Simulation summary

## m-HfO2, B-on-Hf substitution, charge -1, C1 symmetry, local vibrational mode: the highest of 3
PBEsol at r2SCAN's lattice results
remark: its lab check passed, but had no case like this
harmonic wavenumber: 1274 cm-1

## Q³ α-cristobalite SiO2(101) surface (4.9 SiOH nm⁻²), band of the antisymmetric deformation of CH3 bonded to O (2 modes per cell) at the reacting site after the step O-H* + Si(nPr)(OMe)3 → O-Si(nPr)(OMe)2* + MeOH, cell covering 1.6 square nanometres
r2SCAN+rVV10 results
remark: such values missed their lab check in r2SCAN+rVV10; the product may have lower forms
harmonic wavenumber (intensity-weighted mean): 1491 cm-1
harmonic wavenumber with D in place of H: 1075 cm-1

## pristine Si(100) in the p(2×2) asymmetric-dimer structure, band of the C-H stretch of CH3 bonded to N (one mode per cell) at the reacting site after the step Hf(NEtMe)4 → Hf(NEtMe)3* + NEtMe*, cell covering 1.2 square nanometres
DFT (PBEsol) results
remark: the product may have lower forms
harmonic wavenumber: 2925 cm-1

## HfZrO4 (Pc), C on O's site next to C on O's site, polar orthorhombic phase, Hf and Zr in alternate (001) planes, charge -2, at a 4-fold site of O and a 3-fold site of O, C1 symmetry, local vibrational mode: the highest of 2, mainly a stretch of C-C
HSE06 at r2SCAN's lattice results
remark: its lab check passed, but had no case like this
harmonic wavenumber: 1026 cm-1

## β-Si3N4(0001) with 6.0 NH2 and 6.0 NH per nm², band of the scissor of SiH2 bonded to I and N (one mode per cell) at the reacting site after the step N-H* + SiH2I2 → N-SiH2I* + HI, 1.5 nm² cell
DFT (PBEsol) results
remark: such values missed their lab check in r2SCAN+rVV10; the product may have lower forms
harmonic wavenumber: 884 cm-1

## Ge, pair made of a H interstitial and a H interstitial, at the measured lattice, charge 0, Cs symmetry, local vibrational mode: the highest of 4, mainly a stretch of H-H
r2SCAN meta-GGA results
remark: the cell may be too small
harmonic wavenumber: 4049 cm-1
harmonic wavenumber (64-site cell, one k-point): 4033 cm-1
harmonic wavenumber (D in place of H at both of the defect's H): 2864 cm-1

## 2H-MoS2 (#194), H interstitial, 2H polytype, at the measured lattice, charge -1, Cs symmetry, local vibrational mode: the 2nd highest of 3, a bend or wag of H across its bond to S
HSE06 hybrid DFT results
harmonic wavenumber: 826 cm-1

## hydroxylated alpha-Al2O3 (0001) carrying 15.3 × 10¹⁴ bridging OH/cm², band of the bend of OH bonded to two Al (the 3rd highest in wavenumber of 3 such; one mode per cell) at the reacting site after the step O-H* + Hf(OMe)4 → O-Hf(OMe)3* + MeOH, cell covering 1.4 square nanometres
r2SCAN+rVV10 results
remark: such values missed their lab check in r2SCAN+rVV10; the product may have lower forms
harmonic wavenumber: 1014 cm-1
harmonic wavenumber with D in place of H: 734 cm-1

## 4H-SiC (P63mc), interstitial Si, 4H polytype, charge -2, C1 symmetry, local vibrational mode: the 3rd highest of 4 found about its light atoms, in a phonon gap
PBEsol at r2SCAN's lattice results
remark: its lab check passed, but had no case like this; further local modes may be missing
harmonic wavenumber: 696 cm-1

## bare Ru(0001), band of the symmetric B-Cl stretch of Cl bonded to B and Ru (mixed with the motion of the slab's own bonds; skeletal bend at Ru bonded to B, Cl and 9 Ru; one mode per cell) at the reacting site after the step BCl3 → BCl2* + Cl*, 1.0 nm² cell
rev-vdW-DF2 results
remark: such values missed their lab check in r2SCAN+rVV10; the product may have lower forms
harmonic wavenumber: 299 cm-1

## zinc-blende InP (F-43m), B on In's site, charge 0, Td symmetry, local vibrational mode: the highest of 2, 3-fold degenerate
PBEsol at r2SCAN's lattice results
harmonic wavenumber (64-site cell, one k-point): 496 cm-1